PBEsol+D3 gives the (101) face of elemental gallium-III (t_film = 9.5 Å) a vacuum work function of 4.12 eV. Experiment gives Ga (orthorhombic, Cmce) a work function of 4.2 eV.